* monoclinic ScSb3Se4Te2 (Pm), isolated sheet, 1 layer thick: SevenNet-0+D3(BJ) (machine-learned potential) formation energy -0.53 eV per atom